formula; space group; functional; electron effective mass m* [m0]
KTlSn₂Br₆; R3, #146; HSE; 0.56